Compound  Symmetry  Method  Remark  Computed minimum direct band gap [eV]  Computed band gap in the presence of spin-orbit coupling [eV]  Computed direct gap Eg,dir with spin-orbit coupling included [eV]
orthorhombic DyRbTe3Zn  Cmcm  r2SCAN+rVV10  4f levels left out  1.69  1.46  1.46